DFT results

| Formula | Symmetry | Case | Functional | Remark | Result | measured |
|---|---|---|---|---|---|---|
| 180° ferroelectric domain wall lying in the (21-30) plane of wurtzite AlP | - | an IDB* with a kink every 2½ cells, whose step moves those kinks | r2SCAN | not checked against measurements | areal energy density of the domain wall 231.6 mJ/m²; areal energy barrier for rigid domain-wall motion by one step 165.7 mJ/m²; polarization change across the domain wall 183.9 μC/cm² | - |
| EtOH adsorbed on bare rutile TiO2(110) | - | coverage 0.87 per nm², intact | r²SCAN+rVV10 | depends on the slab's thickness | ΔE_ads (negative means binding) -1.47 eV | - |
| WSi2 | I4/mmm | free-standing [110] NW (diameter 0.58 nm), 9 atoms per repeat, as W3Si6 | PBEsol on rescaled r²SCAN geometries | not checked against measurements; partly reconstructed from the ideal cut | per-atom excess energy E_exc vs. bulk (0 K) 1.394 eV/atom; excess energy normalized by the nominal surface area at 0 K 2.42 J/m^2 | - |
| vacuum-separated HfO2 (111) slab containing 5 cation layers and constructed from the monoclinic structure (space group P21/c) | - | bare | r²SCAN on r²SCAN+rVV10 geometries | not checked against measurements | surface energy per unit area (mean of both faces) 1.49 J/m^2; energy with respect to the bulk monoclinic (P21/c) phase 451.0 meV per cation; absolute electrostatic potential energy difference between the vacuum regions on either side of the slab 0.00 eV | - |
| gaseous Mo(MeCp)⁻ | - | septet, anion of: (methylcyclopentadienyl)molybdenum | B2GP-PLYP-D3(BJ)//ωB97X-D3(BJ) | - | electronic energy of the triplet relative to the septet 0.39 eV | - |
| rhombohedral perovskite LaAlO3 | - | copper replacing aluminum, in its lowest form at each charge | DD-r²SCAN | not checked against measurements | E(0/−1) - E_VBM 2.53 eV | - |
| β-Si3N4 | P6_3/m | pair made of phosphorus replacing silicon and phosphorus replacing silicon, in its lowest form at each charge | r2SCAN | not checked against measurements | algebraically smallest eigenvalue of P_ij, the elastic dipole tensor, in the 0 charge state (positive if the crystal expands) -11.8 eV; intermediate eigenvalue of the elastic dipole tensor in charge state 0 (positive for lattice expansion) -0.8 eV; largest eigenvalue of the defect force-dipole tensor at charge 0 (positive when the defect expands the lattice) 5.3 eV | - |
| Mo(110) with half a monolayer of O adsorbed at three-fold hollows in a (2×1) pattern | - | N atom (bonded to 3 Si) of intact adsorbed trisilylamine, coverage 0.89 per nm² | PBEsol ΔSCF on r²SCAN+rVV10 geometries | its lab check passed, but had no case like this; at best metastable, as a reacted form is lower | N 1s binding energy (referenced to the Fermi level, calibrated to one measured line) 398.16 eV | - |
| (101) face of alpha-cristobalite SiO2 carrying 4.9 hydroxyls per square nanometre as single silanols | - | surface O atom (bonded to Si, and to Hf of the adsorbate; 0.3 Å below the adsorbate-free surface's top heavy atom) beside the adsorbed product of the step O-H* + Hf(NEt2)4 → O-Hf(NEt2)3* + HNEt2, coverage 0.61 per nm² | HSE06 ΔSCF on r²SCAN+rVV10 geometries | its lab check passed, but had no case like this; the product may have lower forms | binding energy E_b of the oxygen 1s level with respect to the vacuum level of the surface without adsorbates (calibrated to one measured line) 536.23 eV; O 1s core-level shift with respect to the substrate line -1.72 eV | - |
| melt-quenched amorphous InGaZnO4 (quench rate 3 K/ps) | - | O atom (bonded to 1 In, 2 Ga and 1 Zn at 1.90 to 2.18 Å), defect-free, quenched sample 1 | r²SCAN with semicore states | such values missed their lab check; a learned potential made the glass | NQCC C_Q for ¹⁷O -2.51 MHz | - |
| the gas-phase reaction IrCl(CO)2 → IrCl(CO) + CO | - | - | a collision-limit estimate on PBE0-D3(BJ) | not checked against measurements; spin-orbit coupling is treated only roughly | upper limit of log10 k∞ (k∞ in s⁻¹) at 200 °C -11.5; upper limit of log10 k∞ (k∞ in s⁻¹) at 300 °C -6.4; upper limit of log10 k∞ (k∞ in s⁻¹) at 400 °C -2.9 | - |
| SiC | F-43m | - | PBEsol | - | unit-cell parameter a 4.359 Å | a = 4.36 Å (β, cubic, 300 K) |
| gaseous GaCl(NH3) | - | name: amminechlorogallium | CCSD(T)//ωB97X-D3(BJ) | not checked against measurements; the ion is at best metastable; a dipole-bound anion wouldn't show in this basis | adiabatic electron affinity (anion is a weakly bound complex of fragments) 0.02 eV | - |
| bare Ir(111) slab | - | C atom (in CH3; bonded to 3 H, and to Ir of the surface; one of 2 alike) of reacted GaMe3 (split into CH3Ga (on Ir) and 2 × CH3 (on Ir)), coverage 0.98 per nm² | r²SCAN ΔSCF on r²SCAN+rVV10 geometries | not checked against measurements; other products may be lower | C 1s binding energy shift with respect to C bound to 3 H and one Ga in gaseous trimethylgallium after addition of the adsorbate-free substrate's work function -1.34 eV; initial-state part of the C 1s shift (relative to C bonded to 3 H and Ga in gaseous GaMe3, after adding the adsorbate-free surface's work function) 1.51 eV; final-state (screening) part of the C 1s shift (relative to C bonded to 3 H and Ga in gaseous GaMe3, after adding the adsorbate-free surface's work function) -2.85 eV | - |
| Si(100)-p(2×2) (clean, buckled dimers) | - | O atom (bonded to C, and to Si of the surface) of intact adsorbed CO2, coverage 0.85 per nm² | PBEsol ΔSCF on r²SCAN+rVV10 geometries | not checked against measurements | O 1s binding energy minus that of O bonded to C in gaseous CO2 -4.84 eV | - |
| free-standing Hf0.5Zr0.5O2 slab (parent phase: tetragonal P42/nmc, orientation: (101), cation layers: 5) | - | indexed on a 3.6 × 3.6 × 5.2 Å cell, Hf and Zr in alternate planes, with 5 H2O taken up on each face per 45 Å² cell | r²SCAN+rVV10 | not checked against measurements; some molecules are loosely bound and turn easily; sensitive to the arrangement of H | average bond length of 2-fold cation-coordinated OH at the termination with the higher vacuum level 2.19 Å; mean net charge per OH from Bader analysis (bound to 2 cations, higher-vacuum-level face) -0.71 e; average bond length of 3-fold cation-coordinated OH at the termination with the higher vacuum level 2.32 Å; mean net charge per OH from Bader analysis (bound to 3 cations, higher-vacuum-level face) -0.71 e; mean Bader charge of H2O bound to no cations (at the face with the higher vacuum level) 0.00 e; avg. bond length of H2O bound to 1 cation (higher-E_vac face) 2.49 Å | - |
| nisbite (NiSb2) | - | r2SCAN structure, axes c < a < b | HSE06 | - | average Fermi velocity 8.38 ×10⁵ m/s | - |
| dissociative electron ionisation of an isolated H3PO3 molecule giving neutral HOPHO2, H⁺ and 2 outgoing electrons | - | parent molecule: phosphonic acid | PBE0-D3(BJ)//ωB97X-D3(BJ) | not checked against measurements | E_th (thermochemical, 0 K) 18.28 eV | - |
| solid ZnF2 | P42/mnm | etch reaction ZnF2(s) + HCl(g) → ZnFCl(g) + HF(g) | r²SCAN+rVV10 | - | overall reaction energy per removed atom 2.18 eV | - |
| aqueous-phase attack of the NH2O⁻ ion that cleaves the Si–N bond of SiF3-N(SiH3)2 (a cluster representing silicon nitride) | - | 3 further explicit waters, etchant at 1 mol/L, associative path | ωB97M-V/SMD//B3LYP-D4 | this method missed its lab check | ΔG (separated reactants → TS4, Si–O bond forms, T = 25 °C) -48.3 kJ/mol; G_rel of the 4th intermediate (adduct, 25 °C, separated reactants as reference) -65.3 kJ/mol; Gibbs free energy of TS5 (H transfer) relative to the separated reactants at 25 °C -52.2 kJ/mol; free energy of intermediate 5 (adduct) at 25 °C with respect to the separated reactants -71.2 kJ/mol; G(product complex) − G(separated reactants) at 25 °C -97.0 kJ/mol | - |
| C2H5* dissociation to CH3* + CH2* on CoSi2(111)-Si | - | - | rev-vdW-DF2 | this method missed its lab check | activation energy (E_a) relative to the adsorbed reactant state 1.71 eV | - |
| wurtzite Al0.67Sc0.33N doped with 12.5% Y on the cation sites | - | stress-free, one quasi-random Al26Sc16Y6N48 cell, single domain | r2SCAN | the same calculation in r2SCAN+rVV10 missed its lab check | piezoelectric strain constant d33 30.3 pm/V; piezoelectric strain constant d31 -11.3 pm/V; piezoelectric strain constant d15 -2.4 pm/V; effective piezoelectric coefficient d33,f of a clamped film along c 14.67 pm/V | - |
| cleavage of free CBrI⁺ into CI and Br with the charge retained on the Br fragment | - | - | ωB97M-V//ωB97X-D3(BJ) | not checked against measurements | 0 K dissociation energy 5.92 eV | - |
| adsorbate-free Cu(111) | - | one impact of a neutral 25 eV Ne atom, incident along the normal, aimed at a point 0.1 Å from the highest Cu atom, on a line that passes 0.10 Å from Cu at the top and 1.36 Å from Cu 2.1 Å below the top, slab at 0 K | r²SCAN molecular dynamics | not checked against measurements; the pseudopotentials make the closest collision's repulsion too low; one trajectory, not a mean | kinetic energy E_k of Ne after scattering from the surface 8.31 eV; ratio of outgoing to incoming kinetic energy for scattered neon 33.2 %; polar exit angle θ_f of scattered Ne, measured from the normal 14 deg; θ_scat of reflected Ne (measured from the incident direction) 166 deg | - |
| CoAl | Pm-3m | bound C–vacancy pair, with the vacancy on the Al site,, C next to 4 Co and 1 Al, including the vacancy's formation, C taken from diamond, removed Al referred to the pure element | r2SCAN | not checked against measurements; run without spin, though r2SCAN would give the crystal moments | E_sol (no ZPE) 4.70 eV | - |
| clean (110) surface of GaAs | - | surface As atom (bonded to 3 Ga, and to Si of the adsorbate; 0.4 Å below the adsorbate-free surface's top heavy atom) beside reacted SiCl4 (split into Cl3Si (on As) and Cl (on Ga)), coverage 0.74 per nm² | r²SCAN ΔSCF on r²SCAN+rVV10 geometries | its lab check passed, but had no case like this; other products may be lower | As 3d5/2 core-level shift with respect to the substrate line 0.64 eV; As 3d5/2 initial-state shift vs. the substrate line 0.40 eV; final-state term of ΔE_B(As 3d5/2) relative to the substrate peak 0.24 eV | - |
| zinc-blende GaSb | F-43m | P on Sb's site, neutral | r2SCAN | - | shortest P–Ga distance around P (×4) 2.44 Å; P–Ga bond-stretching stiffness for each of the 4 Ga atoms closest to P 4.5 eV/Å² | - |
| freestanding (10-10)-oriented film of wurtzite GaN (P63mc, 2 cation layers thick) | - | bare | PBEsol on r²SCAN+rVV10 geometries | not checked against measurements; the film left that phase as it relaxed, and what it became depends on the search | slab energy in excess of the bulk crystal divided by the total area of both surfaces 1.550 J/m^2; E − E_bulk(wurtzite, P63mc) 799.3 meV per cation; absolute electrostatic potential energy difference between the vacuum regions on either side of the slab 0.00 eV | - |
| amorphous In2O3 | - | O atom (of a hydroxyl; neighbours In at 2.17 Å (which has 6 O), In at 2.35 Å (6 O); H at 0.995 Å; 0.99 Å from the defect) at interstitial H (charge +1; as a hydroxyl; nearest metals In at 2.4 Å, In at 2.4 Å, In at 2.8 Å, In at 2.9 Å and In at 3.3 Å), 1 eV broadening, energy scale calibrated to ZnO's measured peak | r²SCAN with a full core hole | not checked against measurements; a learned potential made the glass | O K-edge absorption cross section at the 1st of 4 peaks 0.81 Mb; absolute height of the 2nd of 4 peaks in the oxygen K-edge absorption spectrum 1.05 Mb; O K-edge absorption cross section at the 3rd of 4 peaks 1.11 Mb; σ_abs at the 4th of 4 O K-edge maxima 0.40 Mb | - |
| gas-phase conversion of MoO2I2 to MoO2(NH2NH)I via protonolysis by N2H4 with release of HI | - | - | transition-state theory with Eckart tunneling on ωB97M-V//ωB97X-D3(BJ) | this method missed its lab check on rates | log10 of the per-collision reaction probability at 100 °C in the high-pressure limit -5.9; log10 of the per-collision reaction probability at 200 °C in the high-pressure limit -5.9; log10 of the per-collision reaction probability at 300 °C in the high-pressure limit -6.0; log10 of the per-collision reaction probability at 400 °C in the high-pressure limit -5.9 | - |
| α-Al2O3 | - | tungsten replacing aluminum | DD-RSH-CAM | - | photoluminescence linewidth at 300 K for recombination of a valence-band hole with the defect in charge state 0 0.80 eV | - |
| amorphous 2:1:3 indium-gallium-zinc oxide | - | O atom (bonded to 3 In and 1 Zn; 3.14 Å from the defect) at an O vacancy holding one H (charge +1; as H on metal; the missing O was bonded to 1 In and 2 Zn; nearest metals Zn at 2.0 Å, Zn at 2.2 Å, In at 2.5 Å, Zn at 3.0 Å and In at 3.1 Å) | HSE06 on r²SCAN geometries | such values missed their lab check; a learned potential made the glass | NQCC C_Q for ¹⁷O 2.73 MHz | - |